Calculated properties

formula	space group	case	theory	result
naphthalene (C10H8)	-	at 1.5 GPa	r2SCAN+rVV10	hole effective mass (harmonic mean over directions) 1.750 mₑ
SnMo2ZrTe8	P2/m, monoclinic	at 4 GPa	LDA	density of electronic states g(E) within roughly 0.4 eV on either side of the Fermi level 0.650 states/eV per atom
Zr3Sc6SO2	C2/m, monoclinic	+2.25% shear strain between [001] and [010]	HISS+SOC	calculated band gap 0.00 eV
Cs2Te3	Cmc2_1, orthorhombic	+2% uniaxial strain along [100], other dimensions held	r2SCAN	hole effective mass (harmonic mean over directions) 1.390 mₑ; strain energy 1.006 meV/atom; uniaxial stress (tension positive) 0.383 GPa